Crystal  Case  Theory  Remark  Result
amorphous phase of In-Ga-Zn-O with 2:3:1 cation stoichiometry  Ga atom (bonded to 4 O; 3.36 Å from the defect) at an O vacancy with one H 2.5 Å away (charge -1; as H on metal; the missing O was bonded to 2 Ga and 1 Zn; the metals nearest to the vacant site are Ga at 1.4 Å, Zn at 1.6 Å, Ga at 2.9 Å, Ga at 3.4 Å and Zn at 3.4 Å)  DFT (r2SCAN)  such values missed their lab check; a learned potential made the glass; metals trap two of the electrons, and in HSE06 such forms are almost never as stable as charge +1  quadrupole coupling C_Q of ⁷¹Ga -17.6 MHz; field-gradient asymmetry η 0.18
amorphous-phase Ga2O3  Ga atom (bonded to 5 O; to 4 O without the defect; 2.79 Å from the defect) at an O vacancy holding one H (charge +1; as H on metal; the missing O was bonded to 3 Ga; nearest metals Ga at 1.6 Å, Ga at 2.8 Å, Ga at 3.0 Å, Ga at 3.1 Å and Ga at 3.3 Å)  HSE06 on r²SCAN geometries  such values missed their lab check; a learned potential made the glass  quadrupole coupling C_Q of ⁷¹Ga 22.9 MHz
amorphous phase of In-Ga-Zn-O with 1:2:1 cation stoichiometry  Ga atom (bonded to 5 O; 2.99 Å from the defect) at interstitial H (charge -1; as a hydroxyl; nearest metals In at 2.6 Å, In at 2.6 Å, Ga at 2.7 Å, Ga at 2.8 Å and Ga at 3.0 Å)  LAK on r²SCAN geometries  such values missed their lab check; a learned potential made the glass; metals trap two of the electrons, and in HSE06 such forms are almost never as stable as charge +1; includes a lasting rearrangement of the glass  quadrupole coupling C_Q of ⁷¹Ga 4.8 MHz
amorphous Ga-Zn oxide (Ga:Zn = 5:1)  Ga atom (bonded to 4 O; 3.61 Å from the defect) at interstitial H (charge -1; as H on metal; nearest metals Zn at 1.6 Å, Ga at 1.7 Å, Ga at 3.0 Å, Ga at 3.1 Å and Ga at 3.6 Å)  DFT (r2SCAN)  such values missed their lab check; a learned potential made the glass; usually not the lowest form at this charge  quadrupole coupling C_Q of ⁷¹Ga -25.3 MHz; field-gradient asymmetry η 0.20
amorphous indium gallium oxide with an atomic In:Ga ratio of 1:5  Ga atom (neighbours O at 1.82, 1.83, 1.83 and 1.84 Å; nearest metal Ga at 2.83 Å; 2.02 Å from the defect) at an O vacancy (charge +2; the missing O was bonded to 3 Ga; nearest metals Ga at 2.0 Å, Ga at 2.0 Å, Ga at 2.3 Å, Ga at 2.8 Å and Ga at 3.0 Å)  LAK on r²SCAN geometries  such values missed their lab check; a learned potential made the glass  quadrupole coupling C_Q of ⁷¹Ga 23.6 MHz; field-gradient asymmetry η 0.63
amorphous phase of In-Ga-Zn-O with 4:1:1 cation stoichiometry  Ga atom (bonded to 4 O; 3.73 Å from the defect) at interstitial H (charge -1; as H on metal; nearest metals In at 1.8 Å, In at 2.1 Å, Zn at 3.0 Å, In at 3.1 Å and In at 3.4 Å)  LAK on r²SCAN geometries  such values missed their lab check; a learned potential made the glass; usually not the lowest form at this charge  quadrupole coupling C_Q of ⁷¹Ga -7.8 MHz
amorphous gallium zinc oxide with an atomic Ga:Zn ratio of 2:1  Ga atom (bonded to 4 O; 3.29 Å from the defect) at an O vacancy holding two H (charge +2; as one H on metal and a hydroxyl; the missing O was bonded to 2 Ga and 1 Zn; nearest metals Ga at 1.7 Å, Zn at 2.0 Å, Ga at 2.5 Å, Zn at 2.9 Å and Ga at 3.1 Å)  HSE06 on r²SCAN geometries  such values missed their lab check; a learned potential made the glass; includes a lasting rearrangement of the glass  quadrupole coupling C_Q of ⁷¹Ga -16.4 MHz
amorphous phase of In-Ga-Zn-O with 2:1:2 cation stoichiometry  Ga atom (bonded to 4 O; 2.70 Å from the defect) at interstitial H (charge -1; as H on metal; nearest metals In at 1.8 Å, In at 2.2 Å, Ga at 2.7 Å, Zn at 2.8 Å and Ga at 2.9 Å)  LAK on r²SCAN geometries  such values missed their lab check; a learned potential made the glass; usually not the lowest form at this charge  quadrupole coupling C_Q of ⁷¹Ga 21.2 MHz
amorphous gallium zinc oxide with an atomic Ga:Zn ratio of 1:1  Ga atom (bonded to 4 O at 1.82 to 1.88 Å) (the higher in coupling of 2 such), defect-free, quenched sample 7  HSE06 on r²SCAN geometries  such values missed their lab check; a learned potential made the glass  quadrupole coupling C_Q of ⁷¹Ga 25.1 MHz
amorphous indium gallium oxide with an atomic In:Ga ratio of 1:1  Ga atom (neighbours O at 1.86, 1.88, 1.89, 1.97 and 1.98 Å; nearest metal Ga at 2.88 Å; 3.97 Å from the defect) at an O vacancy (charge +2; the missing O was bonded to 2 In and 1 Ga; nearest metals In at 2.1 Å, In at 2.7 Å, Ga at 3.0 Å, Ga at 3.0 Å and Ga at 3.2 Å)  DFT (r2SCAN)  such values missed their lab check; a learned potential made the glass; includes a lasting rearrangement of the glass  quadrupole coupling C_Q of ⁷¹Ga 11.2 MHz; field-gradient asymmetry η 0.84
amorphous indium gallium oxide with an atomic In:Ga ratio of 1:2  Ga atom (bonded to 4 O; to 5 O without the defect; 3.72 Å from the defect) at an O vacancy with one H 3.4 Å away (charge +1; as H on metal; the missing O was bonded to 1 In and 3 Ga; the metals nearest to the vacant site are Ga at 1.8 Å, Ga at 2.0 Å, Ga at 2.2 Å, In at 2.7 Å and Ga at 3.3 Å)  DFT (r2SCAN)  such values missed their lab check; a learned potential made the glass  quadrupole coupling C_Q of ⁷¹Ga 12.3 MHz; field-gradient asymmetry η 0.77
melt-quenched amorphous InGaZnO4 (quench rate 3 K/ps)  Ga atom (bonded to 4 O; 3.27 Å from the defect) at interstitial H (charge -1; as H on metal; nearest metals Zn at 1.6 Å, Ga at 1.7 Å, Zn at 3.0 Å, Ga at 3.2 Å and In at 3.3 Å)  HSE06 on r²SCAN geometries  such values missed their lab check; a learned potential made the glass; usually not the lowest form at this charge  quadrupole coupling C_Q of ⁷¹Ga 29.1 MHz
amorphous gallium zinc oxide with an atomic Ga:Zn ratio of 1:2  Ga atom (bonded to 4 O at 1.81 to 1.88 Å) (the lower in coupling of 2 such), defect-free, quenched sample 6  HSE06 on r²SCAN geometries  such values missed their lab check; a learned potential made the glass; the sign means little, as η is near 1  quadrupole coupling C_Q of ⁷¹Ga 13.2 MHz
amorphous gallium zinc oxide with an atomic Ga:Zn ratio of 1:5  Ga atom (bonded to 4 O; 3.49 Å from the defect) at interstitial H (charge -1; as H on metal; nearest metals Zn at 1.6 Å, Zn at 1.7 Å, Zn at 3.1 Å, Zn at 3.5 Å and Ga at 3.5 Å)  DFT (r2SCAN)  such values missed their lab check; a learned potential made the glass; usually not the lowest form at this charge; includes a lasting rearrangement of the glass  quadrupole coupling C_Q of ⁷¹Ga -17.0 MHz; field-gradient asymmetry η 0.52
amorphous phase of In-Ga-Zn-O with 1:1:2 cation stoichiometry  Ga atom (bonded to 4 O; 3.33 Å from the defect) at interstitial H (charge -1; as H on metal; nearest metals Zn at 1.6 Å, Ga at 1.8 Å, Zn at 2.9 Å, Ga at 3.0 Å and Ga at 3.3 Å)  LAK on r²SCAN geometries  such values missed their lab check; a learned potential made the glass; usually not the lowest form at this charge; includes a lasting rearrangement of the glass  quadrupole coupling C_Q of ⁷¹Ga -23.8 MHz
amorphous In-Ga oxide (In:Ga = 2:1)  Ga atom (bonded to 4 O; 3.84 Å from the defect) at an O vacancy holding one H (charge -1; as H on metal; the missing O was bonded to 1 In and 2 Ga; nearest metals Ga at 1.7 Å, Ga at 1.9 Å, In at 1.9 Å, In at 3.2 Å and In at 3.3 Å)  DFT (r2SCAN)  such values missed their lab check; a learned potential made the glass; it may ionize in a larger cell; metals trap two of the electrons, and in HSE06 such forms are almost never as stable as charge +1  quadrupole coupling C_Q of ⁷¹Ga 30.7 MHz; field-gradient asymmetry η 0.54
amorphous phase of In-Ga-Zn-O with 1:1:4 cation stoichiometry  Ga atom (bonded to 4 O; 3.86 Å from the defect) (the lower in coupling of 2 such) at an O vacancy with one H 3.0 Å away (charge -1; as H on metal; the missing O was bonded to 1 In and 2 Zn; the metals nearest to the vacant site are In at 1.5 Å, Zn at 1.7 Å, Zn at 2.6 Å, Ga at 3.1 Å and Zn at 3.1 Å)  HSE06 on r²SCAN geometries  such values missed their lab check; a learned potential made the glass; metals trap two of the electrons, and in HSE06 such forms are almost never as stable as charge +1  quadrupole coupling C_Q of ⁷¹Ga -24.4 MHz
amorphous phase of In-Ga-Zn-O with 1:3:6 cation stoichiometry  Ga atom (bonded to 4 O at 1.83 to 1.93 Å), defect-free, quenched sample 6  DFT (r2SCAN)  such values missed their lab check; a learned potential made the glass  quadrupole coupling C_Q of ⁷¹Ga 14.1 MHz; field-gradient asymmetry η 0.63
amorphous phase of In-Ga-Zn-O with 1:4:1 cation stoichiometry  Ga atom (with a share of the trapped electrons; neighbours O at 1.96, 2.05, 2.05 and 2.16 Å; nearest metal Ga at 2.88 Å; 1.78 Å from the defect) at an O vacancy (charge 0; the missing O was bonded to 1 In and 2 Ga; nearest metals Ga at 1.8 Å, In at 1.8 Å, Ga at 2.6 Å, Ga at 3.3 Å and Ga at 3.3 Å)  DFT (r2SCAN)  such values missed their lab check; a learned potential made the glass  quadrupole coupling C_Q of ⁷¹Ga -6.1 MHz; field-gradient asymmetry η 0.86
amorphous phase of In-Ga-Zn-O with 1:3:2 cation stoichiometry  Ga atom (bonded to 4 O; 2.81 Å from the defect) at an O vacancy holding one H (charge +1; as H on metal; the missing O was bonded to 2 In and 1 Ga; nearest metals In at 1.9 Å, In at 2.1 Å, Ga at 2.8 Å, Zn at 3.3 Å and Ga at 3.4 Å)  DFT (r2SCAN)  such values missed their lab check; a learned potential made the glass  quadrupole coupling C_Q of ⁷¹Ga 27.7 MHz; field-gradient asymmetry η 0.58